DFT results

CCHC adsorbed on Ir(100)
functional: rev-vdW-DF2
shortest C–Ir bond length between adsorbate and surface: 1.92 angstrom
r_max(C–C), adsorbate-internal bonds: 1.43 angstrom
C–H bond distance in the adsorbate: 1.09 angstrom